With r2SCAN+rVV10 on rescaled PBEsol geometries, we obtain for the solute Pd on the (111) surface of Cu [Fm-3m] (unreconstructed, with the B step (close-packed, with a triangular microfacet), on the vicinal (332) surface with terraces 11.7 Å wide, one Pd per 7.6 Å of step) (remark: this method missed its lab check; the binding is too near zero to tell its sign) a terrace-to-step segregation energy (lowest-energy site on each, positive for enrichment at steps) of -0.05 eV, a change in step line energy upon Pd segregation from the terrace to the step edge of 6 meV/Å, a log₁₀(θ_step/θ_terrace) for the most favorable step and terrace sites in the dilute Boltzmann limit at 25 °C of -0.8, a log₁₀(θ_step/θ_terrace) for the most favorable step and terrace sites in the dilute Boltzmann limit at 200 °C of -0.5 and a log₁₀(θ_step/θ_terrace) for the most favorable step and terrace sites in the dilute Boltzmann limit at 400 °C of -0.4.